We ran PBEsol on neutral antisite Y on the Cu sublattice (9-fold site) in orthorhombic YCu<sub>2</sub>Zn (Pnma) (32-atom cell, from the pure elements) and found that its defect formation enthalpy ΔH<sub>f</sub> is 1.68 eV.